- Rh-Ru compound RhRu in Pm-3m: rVV10 total magnetic moment per atom 0.55 μB per atom
- Gd2Si2O7 in C2/m, +0.75% biaxial strain in the (100) plane: DD-RSH-CAM total magnetic moment per atom 1.27 μB per atom
- Mn-Fe-Al compound Mn3FeAl4 in P4/mmm, +1.5% (110) biaxial strain: DFT-LDA total magnetic moment per atom 0.74 μB per atom
- Hf2FeRh in P4/mmm: r²SCAN+rVV10 total magnetic moment per atom 0.20 μB per atom
- MnHfBr6 in R-3: HSE total magnetic moment per atom 0.00 μB per atom
- YMn2Ga2C (yttrium manganese gallium carbide) in P4/mmm, -3% uniaxial strain parallel to [100]: r²SCAN total magnetic moment per atom 0.88 μB per atom
- Sc2CrN3 (scandium chromium nitride) in I4/mmm: r²SCAN+rVV10 (remark: not the ground state) total magnetic moment per atom 0.50 μB per atom
- VOBr in Pmmn: rVV10 total magnetic moment per atom 0.67 μB per atom
- ZnMoF6 (zinc molybdenum fluoride) in R-3: GGA-PBEsol total magnetic moment per atom 0.25 μB per atom
- Ti-Ta-Zn compound TiTaZn2 in P4/mmm: HISS total magnetic moment per atom 0.29 μB per atom
- VMoS2Se2 in P3m1, under 2 GPa: PBEsol+SOC total magnetic moment per atom 0.12 μB per atom
- Co-Ni-Ag-Ir compound CoNiAgIr in Pmm2, +1% [010] uniaxial strain, lateral dimensions fixed: r²SCAN total magnetic moment per atom 0.93 μB per atom
- MnCuGa in P63/mmc, +0.8% biaxial strain in the (11-20) plane: GGA-PBEsol total magnetic moment per atom 0.95 μB per atom
- Gd3Pd2Rh4In3 in Imm2: rev-vdW-DF2+U+SOC total magnetic moment per atom 1.79 μB per atom
- FrFeF6 in R-3: DFT-LDA total magnetic moment per atom 0.38 μB per atom
- Co-Pd-Pt compound Co2Pd5Pt in I4/mmm: r²SCAN+rVV10 total magnetic moment per atom 0.82 μB per atom
- Ba2RuZnO6 (barium ruthenium zinc oxide) in Fm-3m, +2% [111] uniaxial strain, lateral dimensions fixed: r²SCAN (remark: not the ground state) total magnetic moment per atom 0.20 μB per atom
- B2 TiCu in Pm-3m, on the lattice of TiRu: TPSS total magnetic moment per atom 0.45 μB per atom
- NiRhF6 (nickel rhodium fluoride) in R-3: DFT-LDA total magnetic moment per atom 0.36 μB per atom
- Fe-Pd-Cu-Pt compound Fe2Pd4CuPt in Cmmm: r²SCAN total magnetic moment per atom 1.01 μB per atom
- Fe-Ga compound FeGa in P6/mmm: r²SCAN+SOC total magnetic moment per atom 1.00 μB per atom
- NaFeO3 (sodium iron oxide) in R-3c: HSE (remark: not the ground state) total magnetic moment per atom 0.00 μB per atom
- Fe2Ga2Ge in P-3m1: DFT-LDA (remark: not the ground state) total magnetic moment per atom 0.60 μB per atom
- Na2MnSnS4 (sodium manganese tin sulfide) in I-4, +3% (001) biaxial strain: r²SCAN total magnetic moment per atom 0.00 μB per atom
- Ti6Al2C (titanium aluminum carbide) in Fm-3m: DFT-LDA total magnetic moment per atom 0.00 μB per atom
- ErBa2PO6 in Fm-3m: OFR2 total magnetic moment per atom 0.30 μB per atom
- Mn5As (manganese arsenide) in Cmmm: rev-vdW-DF2 (remark: doubtful) total magnetic moment per atom 0.47 μB per atom
- Cs2KMoI6 (cesium potassium molybdenum iodide) in Fm-3m: PBEsol+SOC total magnetic moment per atom 0.30 μB per atom
- Ni-Ag compound Ni5Ag in P4/mmm: r²SCAN total magnetic moment per atom 0.59 μB per atom
- MoZrS2Te2 in P-6m2: LDA (VWN) total magnetic moment per atom 0.00 μB per atom
- rutile VO2 in P42/mnm, on the lattice of CrO2: HSE total magnetic moment per atom 0.33 μB per atom
- cubic NiIrSr2O6: rMGGAC total magnetic moment per atom 0.50 μB per atom